First-principles data

crystal	space group	system	theory	remark	result
H2LiRb	P4/mmm, no. 123	-	DFT-PBE	-	electron effective mass 0.59 m₀
Li2ZnTiH8	P-1	+1.5% uniaxial strain along [001]	DFT-PBE	-	mh* (harmonic average over directions) 1.235 m₀
HfO8TiZr2	Cmm2, no. 35	-4.5% equibiaxial strain in (001), other strain components zero	DFT (r2SCAN)	-	mean NN distance 1.955 Å; shortest bond length from O to its first coordination sphere 1.902 Å; distance from oxygen to the furthest atom in its first coordination sphere 2.080 Å
AlMg	R-3m, no. 166	-	DFT-PBE	without LO-TO splitting	ω_max(Γ) 299 cm⁻¹
Al2GaNSb2	P3m1, no. 156	-	DFT-PBE	doubtful: the cell isn't fully relaxed	volume per atom 23.8 Å^3/atom
hexagonal close-packed Sn	-	-	DFT-PBE	-	lowest optical phonon frequency at Γ (imaginary shown as negative) 16.75 cm⁻¹
AsGe2V	R3m, no. 160	-	rev-vdW-DF2	-	mass per unit volume 6.021 g/cm^3; mean NN distance 2.513 Å; a 3.582 Å; c-axis length 20.19 Å; average distance from the As site to its 3 nearest neighbors 2.463 Å
Zr5Al2C3	R-3m	-1% biaxial strain in the (0001) plane	DFT (r2SCAN)	-	calculated band gap Eg 0.00 eV
CdO	-	atomically thin sheet	hybrid DFT (HSE06)	doubtful: the step to a band edge, which was taken from another method's bands, may not hold here	ionization potential (IP) 5.31 eV
CGe2Si3	P3m1, no. 156	under biaxial strain of +3% in the (0001) plane	MACE-MPA-0 (machine-learned potential)	-	volume per atom 18.5 Å^3/atom
WMoTe4	P-6m2	+1.5% biaxial strain in the (0001) plane, other dimensions held	optB88-vdW	without LO-TO splitting	ω_max(Γ) 267 cm⁻¹
Pb4Se5Sn	I4/mmm, no. 139	-	DFT-PBEsol	-	shear modulus (VRH average) 29.41 GPa; E_VRH 74.09 GPa; single-crystal elastic constant C11 88.54 GPa; single-crystal elastic constant C12 54.41 GPa; single-crystal elastic constant C13 10.69 GPa; single-crystal elastic constant C33 133.1 GPa